compound & symmetry & case & method & cell spin magnetic moment [μ_B] & max. atomic spin moment ms [μ_B] \\
\hline
alpha-alumina & R-3c & point defect Mn_Al, 1 out of 16 & r²SCAN & 4 & 3.683 \\